Computed values

Task: estimate the r2SCAN result for triclinic K₃Si₃B₂O₁₀Cl (P1).
Answer: energy above competing phases 22 meV/atom

Q: What does HSE06 give for CsClF2 (R-3m)?
A: The energy above competing phases is 10 meV/atom.

Q: What does r2SCAN give for CaMg2GaN3 (R3m)?
A: The energy above competing phases is 54 meV/atom.

Q: What does r2SCAN give for Ca2CuH6 (I4/mmm)?
A: The energy above competing phases is 18 meV/atom and the states at Fermi level is 0.10 per eV per atom.

Q: What does r²SCAN+rVV10 give for cubic ordered BaCd₀.₅Zn₀.₅ (Fm-3m)?
A: The energy above competing phases is 25 meV/atom.

Q: What does r2SCAN give for monoclinic Sr₂BH₄I₃ (Pm)?
A: The energy above competing phases is 7 meV/atom.

Task: estimate the r2SCAN result for cubic Pt₄CaGe₁₂ (Im-3).
Answer: energy above competing phases 45 meV/atom and states at Fermi level 0.47 per eV per atom

Q: What does r2SCAN give for tetragonal Al₂InLu (P4/mmm)?
A: The energy above competing phases is 56 meV/atom and the states at Fermi level is 0.33 per eV per atom.